Computed values

formula  case  theory  remark  result
the reaction Ti(CH3)Cl3* → Ti(CH2)Cl3* + H* on Si-terminated C54-TiSi2(111) precovered with 10.3 Cl per nm²  1.36 nm² cell  optB88-vdW//rev-vdW-DF2  the same calculation in rev-vdW-DF2 missed its lab check on clean surfaces' barriers; the layer has a lower arrangement that the search missed; the surface itself rearranges; counts from the reactant's rearranged layer; the top may be too high, as its layer is in a higher form than the reactant's; may include a further rebuilding of the surface  energy of the transition state relative to the gas-phase reactant 1.26 eV
the reaction Ir(acac)(CO)2* → Ir(acac)(CO)* + CO* on Ir(211) precovered with 7.7 NH per nm²  1.82 nm² cell, acac: acetylacetonate  optB88-vdW//rev-vdW-DF2  the same calculation in rev-vdW-DF2 missed its lab check on clean surfaces' barriers; the barrier may be far too high, as the path may not begin at the reactant's lowest pose; the surface itself rearranges; the layer rearranges into a higher form than its reference, and a lower one may exist  energy of the transition state relative to the gas-phase reactant -1.37 eV; energy of the transition state less that on the clean surface, both relative to the gas 2.86 eV
the reaction CH3OH* → CH2OH* + H* on Rh(111) precovered with 1.9 (Cp) per nm²  1.57 nm² cell  rev-vdW-DF2  this method missed its lab check on clean surfaces' barriers; any barrier to entering the layer is left out  energy of the transition state relative to the gas-phase reactant 0.11 eV
the reaction SiO* → O* + Si* on Si-terminated Mo3Si(110) precovered with 11.8 O per nm²  1.35 nm² cell  RPBE//rev-vdW-DF2  the layer has a lower arrangement that the search missed; the barrier may be too high, as the path starts above the reactants' lowest state; the saddle has no imaginary mode on a rigid slab; the surface itself rearranges; the layer rearranges into a higher form than its reference, and a lower one may exist; any barrier to entering the layer is left out  energy of the transition state relative to the gas-phase reactant -0.19 eV
reaction HI* → H* + I* on Ru(0001) precovered with 2.5 acac per nm²  1.59 nm² cell, acac: acetylacetonate  optB88-vdW//rev-vdW-DF2  the same calculation in rev-vdW-DF2 missed its lab check on clean surfaces' barriers; the layer rearranges into a higher form than its reference, and a lower one may exist; a lower path, on which other bonds change too, may exist; any barrier to entering the layer is left out; the saddle is mainly another motion than the bond's breaking  energy of the transition state relative to the gas-phase reactant -0.09 eV
the reaction (CH3)2NNH2* → N(CH3)2* + NH2* on Mo(110) precovered with 5.3 Br per nm²  1.12 nm² cell  rev-vdW-DF2  this method missed its lab check on clean surfaces' barriers; the layer rearranges into a higher form than its reference, and a lower one may exist; any barrier to entering the layer is left out  energy of the transition state relative to the gas-phase reactant -0.67 eV
Cl loss from adsorbed AlCl3 to give AlCl2* and Cl* on the Al/Ni termination of NiAl(110) after preadsorption of 8.5 CO/nm²  slab area 0.94 × 10⁻¹⁴ cm² per cell  rev-vdW-DF2  this method missed its lab check on clean surfaces' barriers; the barrier may be too high, as the path starts above the reactants' lowest state; the saddle has no imaginary mode on a rigid slab; any barrier to entering the layer is left out  energy of the transition state relative to the gas-phase reactant -0.22 eV
Al(C2H5)3* → Al(C2H5)2* + C2H5* on the (110) face of RhAl, Al/Rh-terminated, with 3.0 PF3 nm⁻² preadsorbed  slab area 1.01 × 10⁻¹⁴ cm² per cell  r2SCAN+rVV10//rev-vdW-DF2  the same calculation in rev-vdW-DF2 missed its lab check on clean surfaces' barriers; the layer rearranges into a higher form than its reference, and a lower one may exist  energy of the transition state relative to the gas-phase reactant -1.10 eV; energy of the transition state less that on the clean surface, both relative to the gas 0.74 eV
the reaction CH3CHCH2* → CH2CHCH2* + H* on Ni-terminated δ-Ni2Si(100) (axes b < a < c) precovered with 13.4 Si per nm²  1.05 nm² cell  optB88-vdW//rev-vdW-DF2  the same calculation in rev-vdW-DF2 missed its lab check on clean surfaces' barriers; the barrier may be too high, as the path starts above the reactants' lowest state; the surface itself rearranges  energy of the transition state relative to the gas-phase reactant -0.30 eV; energy of the transition state less that on the clean surface, both relative to the gas 0.29 eV
the reaction Ni(tmeda)Cl2* → Ni(CH3N(CH2)CH2CH2N(CH3)CH3)Cl2* + H* on Ni/Si-terminated NiSi(111) precovered with 3.9 I per nm²  1.54 nm² cell, tmeda: tetramethylethylenediamine  RPBE//rev-vdW-DF2  the barrier may be too high, as the path starts above the reactants' lowest state; the barrier may be too low, as DFT didn't follow the whole path; any barrier to entering the layer is left out; may be bound too weakly, as this method favours another spin  energy of the transition state relative to the gas-phase reactant 2.49 eV
the reaction AlCpCl2* → AlCl2* + (Cp)* on Al/Ru-terminated RuAl(110)  -  r2SCAN+rVV10//rev-vdW-DF2  the same calculation in rev-vdW-DF2 missed its lab check; the slab's lower magnetic state isn't used  energy of the transition state relative to the gas-phase reactant -3.20 eV
the reaction Cu(Me-amd)* → Cu* + Me-amd* on Al-terminated θ-CuAl2(001) precovered with 6.8 CH3 per nm²  1.46 nm² cell, Me-amd: N,N'-dimethylacetamidinate  RPBE//rev-vdW-DF2  the saddle has no imaginary mode on a rigid slab; the surface itself rearranges; the layer rearranges into a higher form than its reference, and a lower one may exist  energy of the transition state relative to the gas-phase reactant -0.89 eV
H loss from adsorbed CoH(PF3)4 to give Co(PF3)4* and H* on the Co/Si termination of CoSi(100) after preadsorption of 5.1 CH3/nm²  slab area 1.56 × 10⁻¹⁴ cm² per cell  optB88-vdW//rev-vdW-DF2  the same calculation in rev-vdW-DF2 missed its lab check on clean surfaces' barriers; the barrier may be too high, as the path starts above the reactants' lowest state  energy of the transition state relative to the gas-phase reactant -0.29 eV
reaction Si3H8* → SiH3SiH2SiH2* + H* on Si-terminated PtSi(011) (axes b < a < c) precovered with 5.1 F per nm²  slab area 1.58 × 10⁻¹⁴ cm² per cell  r2SCAN+rVV10//rev-vdW-DF2  the same calculation in rev-vdW-DF2 missed its lab check on clean surfaces' barriers; any barrier to entering the layer is left out  energy of the transition state relative to the gas-phase reactant -0.20 eV
the reaction NbI5* → NbI4* + I* on Si-terminated NbSi2(10-12) precovered with 5.2 I per nm²  1.53 nm² cell  rev-vdW-DF2  this method missed its lab check on clean surfaces' barriers; any barrier to entering the layer is left out; only an estimate, as no saddle converged  energy of the transition state relative to the gas-phase reactant -1.00 eV
reaction MoH2Cp2* → MoH2(cyclo[CCHCHCHCH])(Cp)* + H* on Si-terminated tetragonal MoSi2(112) precovered with 3.0 (Cp) per nm²  slab area 1.65 × 10⁻¹⁴ cm² per cell  RPBE//rev-vdW-DF2  the search may have missed a lower arrangement of the layer  energy of the transition state relative to the gas-phase reactant 2.91 eV